DFT results

crystal	space group	functional	remark	formation energy referenced to the P$\bar{6}$2m phases of Ru$_{6}$Ge$_{2}$Si and Co$_{6}$Ge$_{2}$Si [meV per atom]
Co$_{5}$RuGe$_{2}$Si	Amm2, orthorhombic	optB88-vdW	doubtful: it includes the strain energy of another functional's geometry	10.50